At the r2SCAN+rVV10 on rescaled rev-vdW-DF2 geometries level, outward diffusion of H at the Si/Ti-terminated C54-TiSi2(131) surface (axes a < b < c, 1.4 H atoms/nm², from its most stable site 2.15 to 4.3 Å deep to that up to 2.15 Å deep) (remark: not checked against measurements) shows an overall energy barrier without zero-point correction of 0.39 eV.
According to CCSD(T)//ωB97X-D3(BJ), the vapor-phase conversion of SnHCl and SiH$_4$ into SnH$_2$ and SiH$_3$Cl by exchange of ligands (remark: not checked against measurements; its basis overbinds saddles with such heavy atoms, so the barrier is probably too low) has an enthalpic barrier at 298 K from infinitely separated reactants along the singlet reaction path of 69.0 kJ mol⁻¹.
According to DD-PBE0 on HSE06 geometries, platinum on the silicon site in 4H-silicon carbide (4H polytype, charge 0, spin 1, on the hexagonal site of Si, about Cs symmetry, nucleus: C with 3 Si at 1.85 to 1.86 Å and 1 Pt at 2.06 Å, 2.06 Å from the atom with the most spin) (remark: the ground state is unsure) has a ¹³C Fermi contact term a of 14.2 MHz, a dipolar ¹³C hyperfine coupling constant T (A∥ = a$_{iso}$ + 2T) of 10.3 MHz and a Voronoi atomic spin population ρ of 0.257 electrons.
According to r²SCAN, an O atom (bonded to 3 Ga; 2.90 Å from the defect) at an O vacancy (charge 0; the missing O was bonded to 3 Ga; nearest metals Ga at 1.4 Å, Ga at 1.7 Å, Ga at 2.3 Å, Ga at 3.0 Å and Ga at 3.6 Å) in amorphous Ga2O3 (remark: not checked against measurements; a learned potential made the glass; with the core hole its sign may differ) has an O 1s binding energy shift in the initial-state approximation, relative to the O mean in the pristine film of -0.13 eV and an initial-state O 1s core-level binding energy shift relative to the same atom in the defect-free structure of -0.18 eV.
At the B3LYP-D4/C-PCM level, the reaction GeH$_2$(GeH$_3$)-GeH$_3$ + H2O (Ge-Ge cleavage, aqueous, Ge cluster model) (+2 explicit H2O, pure H2O, direct, no adduct) (remark: this method missed its lab check; ωB97M-V's barriers for Ge and SiGe are far above those from measured etch rates) shows a ΔG at 25 °C from the lower to the upper of the two points defining the ωB97M-V barrier of 180.5 kJ mol⁻¹.
At the rev-vdW-DF2 + harmonic transition-state theory level, O in-diffusion at the Al-terminated (110) surface of γ-TiAl (indices of the four-atom cell, the most weakly bound atom of an adsorbed layer of 10.2 O atoms/nm² (7 per cell), with the others left on the surface, from its most stable site on the surface to that up to 2.15 Å deep) (remark: not checked against measurements; the saddle leads to a state with another adatom moved) shows a log₁₀[k(200 °C)/s⁻¹] of 3.4, a log₁₀[k(300 °C)/s⁻¹] of 5.1 and a log₁₀[k(400 °C)/s⁻¹] of 6.3.
According to HSE06, a silicon dangling bond with three silicon neighbors after oxygen addition, close to the interface of HfSiO$_4$ with Si(001) (in the silicon layer, 0.6 Å away from interface 2 with HfSiO$_4$, bottom (001) face) (remark: one site in one model; the site was built around H, so may be tight; a lower structure may be missing; the passivant also bonds to other atoms; includes a wider rearrangement of the stack; not checked against measurements) has an energy of passivation with O$_2$ molecules as the source or sink of atoms (E$_F$ midway between the Si VBM and CBM, negative if exothermic) of -2.76 eV and a passivation reaction energy (negative if exothermic) from H$_2$O, releasing H$_2$, Fermi level at mid-gap of Si of -0.15 eV.
At the HSE06 on r2SCAN geometries level, an O atom (bonded to 3 Ga; 3.62 Å from the defect) at interstitial H (charge +1; as a hydroxyl; nearest metals Ga at 2.3 Å, In at 2.4 Å, Ga at 2.5 Å, In at 2.7 Å and Ga at 2.8 Å) in amorphous In-Ga oxide (In:Ga = 1:5) (remark: such values missed their lab check; a learned potential made the glass; the sign means little, as η is near 1) shows a NQCC C_Q for ¹⁷O of 5.25 MHz.